[r2SCAN] TaN in Fm-3m, no. 225, freestanding [110]-oriented nanowire, 0.59 nm in diameter,, wire stoichiometry Ta4N4, 8 atoms in the 1D unit cell (remark: magnetic here, unlike the bulk, perhaps spuriously): mean relative bond-length change Δd/d0 on relaxing the ideal bulk-truncated structure = -3.0 %, greatest width of the nanowire between atomic centres = 4.8 Å
[HISS] 4H-SiC in P63mc, C on Si's site next to Mg on Si's site, on the quasi-cubic site of Si and the quasi-cubic site of Si, net spin 1 μB at charge -1 and 0 μB at charge -2 (remark: this method missed its lab check): (-/2-) CTL above the VBM = 1.86 eV, (-/2-) CTL below the CBM = 1.82 eV
[r2SCAN+rVV10] wurtzite Al0.67Sc0.33N with Ti on 8.33% of the cation sites and C on 8.33% of the anion sites, stress-free, one quasi-random Al28Sc16Ti4C4N44 cell, lowest unconstrained path found for polarization reversal in 48 formula units (remark: not checked against measurements): energy barrier for polarization reversal = 57.6 meV per formula unit
[r2SCAN] amorphous 10:1:1 indium-gallium-zinc oxide, 13 non-hydroxyl O atoms (those within 4 Å of the defect) at interstitial H (charge +1; as a hydroxyl; nearest metals Zn at 2.5 Å, In at 2.8 Å, In at 2.9 Å, In at 2.9 Å and In at 3.0 Å) (remark: not checked against measurements; a learned potential made the glass; without the cell's charged background, about 0.2 eV higher per unit of positive charge): average defect-induced change in the initial-state O 1s binding energy of the same atoms = 0.11 eV
[optB88-vdW//rev-vdW-DF2] RuOF4(a) → RuOF3(a) + F(a) on the Ru(0001) surface with a preadsorbed zinc density of 15.7 atoms/nm², lateral cell area: 1.02 nm² (remark: the same calculation in rev-vdW-DF2 missed its lab check on clean surfaces' barriers; the barrier may be far too high, as the path may not begin at the reactant's lowest pose; it binds differently on the clean surface): difference in gas-referenced transition-state energy between the covered and clean surfaces (covered − clean) = 1.84 eV
[ωB97M-V/SMD//B3LYP-D4] aqueous-phase Si–N bond breaking by HF in silicon nitride modeled by the Si(OH)3-NH2 cluster, 6 added explicit waters, c(etchant) = 1 mol/L, along the associative path (remark: this method missed its lab check): reactant complex (RC) electronic energy relative to infinitely separated reactants = -88.6 kJ mol⁻¹, electronic energy change from the separated reactants to the first transition state (forming the Si-F bond) = -64.5 kJ mol⁻¹, adduct-intermediate electronic energy measured from the reactants at infinite separation = -126.8 kJ mol⁻¹, E_elec(TS2, Si–N breaking and H transfer) − E_elec(separated reactants) = -99.7 kJ mol⁻¹, E_elec(PC) rel. to isolated reactants = -131.9 kJ mol⁻¹
[r2SCAN+rVV10] polar orthorhombic (Pca21) HfO2 with Se on 6.25% of the anion sites, relaxed lattice, Hf32O60Se4 simulation cell (remark: not checked against measurements): orientationally averaged ε∞ = 5.31
[HSE06 ΔSCF on r2SCAN geometries] beta-Ga2O3, hydrogen-calcium pair (H_i–Ca_Ga), charge 0, on the Ga site with 6 O at 1.94 to 2.07 Å, atom: Ca with 6 O at 2.15 to 2.32 Å, part of the defect (remark: such values missed their lab check, which had only other elements): Ca 2p binding energy minus that of calcium substituting for gallium in charge state -1 = 0.81 eV
[rev-vdW-DF2//r2SCAN+rVV10] bare bixbyite-type Y2O3(111), reaction Y(tfac)2* + Htfac(g) → Y(tfac)3* + H* (on O) (tfac = trifluoroacetylacetonate) at a top Y atom (originally bonded to 5 O), A = 1.94 nm² per surface cell (remark: not checked against measurements; a state may be metastable): ΔE of ligand uptake = -1.91 eV
[r2SCAN+rVV10] Zr-doped wurtzite AlN with Zr on 6.25% of cation sites and charge-compensating vacancies on 2.08% of cation sites, (0001)-oriented film at +3% epitaxial strain, biaxial, one Al44Zr3N48 special quasirandom structure, uniform switching through the hexagonal layered (h-BN-type) phase (remark: this method missed its lab check; real films switch at far lower fields): forward intrinsic coercive field (maximum-slope estimate from the switching path) = 17.1 MV/cm, intrinsic coercive field from the maximum slope of the switching path, backward = 17.1 MV/cm
[r2SCAN+rVV10] free-standing (101) slab of polar orthorhombic (Pca21) Hf0.5Zr0.5O2 with 8 cation layers, c-axis polarization, alternating hafnium and zirconium planes, H2O uptake of 2 per 37 Å² per side (remark: not checked against measurements; includes the effect of the field from its faces' net charge; it may have no barrier to the lower form; only metastable): excess stress per surface transverse to the 5.04 Å cell edge (positive values tensile) = 1.04 N/m, abs. excess shear stress (per face, along the 5.04 Å cell axis) = 0.47 N/m
[r2SCAN+rVV10//rev-vdW-DF2] SiCl3N(CH3)2/Ti5Si3(0001) with mixed Si/Ti termination (remark: the same calculation in rev-vdW-DF2 missed its lab check; run without spin, with rev-vdW-DF2's change with spin added; the program warned about an electronic state; some starts fell apart, so it may be short-lived): energy of adsorption (negative = exothermic) = -1.14 eV, formation energy relative to CH4(g), NH3(g), SiH4(g), HCl(g) and H2(g) = -2.15 eV
[r2SCAN] wurtzite CdS (P6₃mc) in which Ga replaces 6.25% of the Cd atoms, a dopant density of 1.2×10²¹ cm⁻³, periodic dopant array, charge state q = 0, cell fixed to the undoped r2SCAN+rVV10 lattice, no SOC (remark: not checked against measurements): shift with doping of the lowest-lying state of the split conduction band minimum (CBM) = -0.277 eV, lowest-sublevel spectral weight of the split conduction band minimum (CBM) = 85 %, change in energy on doping of the second-lowest level arising from the conduction band edge splitting = 0.809 eV, spectral weight (split conduction band edge, 2nd-lowest level) = 13 %
[rev-vdW-DF2] α-cristobalite SiO2(101) surface with 4.9 single silanol groups per nm², band of the symmetric C-H stretch of CH3 bonded to N (6 modes per cell) at the reacting site before the step O-Mo(NMe2)3* → O-MoH(NMe2)2* + MeN=CH2 (earlier: Mo(NMe2)4 binds at O-H and loses NMe2 as HNMe2), A_cell = 1.6 nm²: average length of the bonds undergoing the stretching vibration = 1.108 Å
[r2SCAN] amorphous 1:2:1 indium-gallium-zinc oxide, Zn atom (bonded to 4 O; 3.70 Å from the defect) at interstitial H (charge -1; as H on metal; nearest metals Ga at 1.5 Å, Zn at 2.3 Å, Ga at 3.1 Å, Ga at 3.2 Å and Ga at 3.2 Å) (remark: not checked against measurements; a learned potential made the glass; usually not the lowest form at this charge; without the cell's charged background, about 0.2 eV higher per unit of positive charge; with the core hole its sign may differ): initial-state zinc 1s core-electron binding energy minus its mean value in the film without defects = 0.25 eV, defect-induced initial-state shift in the Zn 1s binding energy of the same atom = -0.35 eV
[rev-vdW-DF2] bare Al(111) surface, ordered monolayer of the alcohol C18H38O (R-OH → RO* + ½ H2, R = octadecyl), grafting density 4.84 molecules/nm², 1 per simulation cell (remark: this kind of calculation missed its lab check; such tilts were far too large): chain tilt angle from the surface normal = 35 degrees
[DD-PBE0 on HSE06 geometries] GaN, indium-cadmium pair (In_Ga–Cd_Ga), charge +1, spin 1, about C1 symmetry, nucleus: Cd with 4 N at 2.11 to 2.20 Å, part of the defect, 2.19 Å from the atom with the most spin (remark: the isotropic part lacks core polarization): Fermi contact coupling constant of ¹¹¹Cd = 356 MHz, axial hyperfine parameter b of ¹¹¹Cd (defined by A∥ = a + 2b) = 18.0 MHz
[r2SCAN+rVV10 + transition-state theory with a kT/h prefactor] O dangling bond with a single Al back neighbor near the interface of an amorphous Al2O3 film on monolayer MoS2, 0.9 Å into the amorphous Al2O3 from interface 2, total charge 0, reaction: O-H → bare O + H on a nearby anion (remark: one path at one site in one model; a route with other bond changes is lower; not checked against measurements): log10(kf/s⁻¹) with zero-point energy correction at 125 °C = -31.6, log10(kf/s⁻¹) with zero-point energy correction at 400 °C = -13.2, base-10 logarithm of the reverse rate constant (s⁻¹) including zero-point energy at 125 °C = 9.0, base-10 logarithm of the reverse rate constant (s⁻¹) including zero-point energy at 400 °C = 10.8
[TASK] substitutional nitrogen (N_O) near the interface in an amorphous SiO2-on-InGaZnO4 stack, both layers amorphous, at a depth of 2.5 Å in amorphous InGaZnO4 from interface 1, with 1 Ga, 1 In and 1 Zn nearest neighbors (remark: one site in one model; a nearby site is lower; a lower state of another sort isn't counted; includes a wider rearrangement of the stack; not converged with the cell's size; an unsure charge correction; the same calculation in HSE06 missed its lab check): effective correlation energy U (negative for negative-U behavior), charge state +3 = 0.67 eV
[r2SCAN] KTaO3 in Pm-3m, cubic perovskite structure, in tension along [110], other stresses relaxed (remark: run without spin, though a magnetic state lies lower at the highest stress; past the first instability in r2SCAN): σ_true at 30% tensile strain = 59.7 GPa, σ_true at 32.5% tensile strain = 61.1 GPa, σ_true at 35% tensile strain = 62.1 GPa, σ_true at 37.5% tensile strain = 62.5 GPa, σ_true at 40% tensile strain = 62.0 GPa, σ_true at 42.5% tensile strain = 61.5 GPa
[r2SCAN+rVV10] germanium (100) surface in the 2×1 reconstruction with one hydrogen atom at each end of every dimer, etch step (*Ge)2(*GeH)GeF + F2(g) → (*Ge)2GeF2 + *GeHF (F2 breaking the Ge-Ge dimer bond), 1.28 nm² slab model (remark: not checked against measurements): E(product) − E(separated reactants) = -6.67 eV
[r2SCAN + transition-state theory] H_i in a-In-Si-Zn-O (In:Si:Zn = 3:1:2), S4 (145-atom structural model) (remark: a learned potential made the glass; the activation energy is too high, to judge by measurements on In-Ga-Zn oxides): Ea(D) of the defect (q = +1, 100–400 °C) = 1.16 eV, common logarithm of the pre-exponential diffusion constant D₀ in cm² s⁻¹, charge state +1, 100 to 400 °C = -1.4
[r2SCAN] BeTe in F-43m, (100) surface, 19.8 Å slab, with a stepped cut in a cell of 5.66 × 5.66 Å, for the outermost Be atom (remark: the clean faces are a reconstruction, which may need heat to form; may depend on the slab's thickness): q_Bader = 1.53 e, minimum Be-Te distance = 2.205 Å
[r2SCAN] amorphous In-Ga oxide (In:Ga = 1:2), O atom (neighbours Ga at 1.82 Å (which has 4 O), Ga at 1.83 Å (4 O), In at 2.32 Å (5 O); 3.37 Å from the defect) at an O vacancy holding one H (charge +1; as H on metal; the missing O was bonded to 1 In and 2 Ga; nearest metals Ga at 1.9 Å, In at 2.2 Å, Ga at 2.3 Å, Ga at 3.1 Å and Ga at 3.7 Å) (remark: such values missed their lab check; a learned potential made the glass): electric quadrupole coupling constant C_Q of the O-17 nucleus = 4.89 MHz, η (EFG) = 0.39